Computed values

DFT-PBEsol gives Pb$_{2}$Se$_{3}$ (C2/c, No. 15) an energy of formation of -0.34 eV per atom.

rSCAN predicts that Pb$_{3}$SeTe$_{2}$ (P$\bar{3}$m1, No. 164) has a calculated smallest direct gap of 0.932 eV.

DFT-r2SCAN predicts that SnCdS$_{2}$ (R$\bar{3}$m, No. 166) (under an applied pressure of 1.5 GPa) has a lattice constant a of 3.984 Å, a lattice constant c of 19.25 Å, a density of 5.558 g/cm³, a mean distance to the nearest neighbour of 2.774 Å and a mean distance from the Cd site to its 6 nearest neighbours of 2.743 Å.

DFT-PBEsol predicts that ordered Si$_{0.125}$Ge$_{0.875}$ (P$\bar{4}$m2, No. 115) (under an applied pressure of 4.5 GPa) (remark: doubtful: the gap is so narrow that the bands may be inverted) has a mean electron mass of 0.25 electron masses.

DFT-r2SCAN gives Sn3Si2 (R-3m) (+2% biaxial strain in the (0001) plane) a lattice constant a of 4.414 Å, a lattice constant c of 52.68 Å, a density of 4.622 g/cm³, a mean distance to the nearest neighbour of 2.578 Å, a shortest distance from Si to its first shell of neighbours of 2.352 Å and a longest distance from Si to its first shell of neighbours of 2.674 Å.

rev-vdW-DF2 gives Mg$_{2}$Al$_{2}$S$_{3}$Te$_{2}$ (P$\bar{3}$m1, No. 164) (remark: without LO-TO splitting) a top optical phonon of 548 cm⁻¹.

DFT-r2SCAN predicts that RuCo$_{4}$Ni$_{3}$ (Pmm2, No. 25) has a net moment of 1.31 μB per atom.

DFT-r2SCAN predicts that TaNb$_{3}$Ni$_{8}$Cu$_{4}$ (Fmm2, No. 42) (under an applied pressure of 2.5 GPa) has a density of states within about 0.4 eV of the Fermi level of 0.574 states/eV per atom.

MS-B86bl gives Fe4NiGa2 (R-3m) (+1.5% biaxial strain in the (0001) plane) a density of states within about 0.2 eV of the Fermi level of 0.529 states/eV per atom, a spin polarisation near the Fermi level of -7.67 % and a largest spin moment on one atom of 2.391 μB.

MACE-MPA-0 (machine-learned potential) predicts that Zr$_{3}$PtNiMnAl$_{3}$ (P$\bar{6}$, No. 174) has a volume of 16.7 Å³ per atom.

HSE06+D3 gives C$_{14}$H$_{8}$O$_{2}$ (P2$_{1}$/c, No. 14) a calculated smallest direct gap of 3.501 eV.

OFR2 predicts that K$_{4}$Zn$_{4}$As$_{2}$BiSb (I4mm, No. 107) (remark: doubtful: it includes the strain energy of another functional's geometry) has an energy of formation of -0.40 eV per atom.

PET-OMAD-S (machine-learned potential) gives Ru$_{3}$Ga$_{2}$B$_{2}$ (Cmmm, No. 65) (+3.6% strain along [001], no Poisson relaxation) an energy relative to the unstrained cell of 15.20 meV/atom and a uniaxial stress, positive in tension of 10.71 GPa.

optPBE-vdW predicts that Mg$_{2}$InSbO$_{6}$ (R3, No. 146) (remark: doubtful) has a hole mass (harmonic mean over directions) of 3.461 m_e.

When unstrained CdGeP2 (chalcopyrite, I-42d) is measured, the refractive index is 3.15 (at 10600 nm). DFT-HSE06 predicts that CdGeP$_{2}$ chalcopyrite (+0.8% isotropic strain within the (110) plane) has an onset of strong absorption (10 per μm) of 2.594 eV, a reflectance at 589 nm of 31.23 %, a refractive index at 589 nm of 3.527, an extinction coefficient at 589 nm of 0.149, a refractive index at 193 nm of 1.986 and an extinction coefficient at 193 nm of 2.509.

DFT-HSE06 gives Nb$_{3}$Mo$_{2}$CrC$_{2}$N$_{4}$ (Cm, No. 8) a volume of 10.1 Å³ per atom.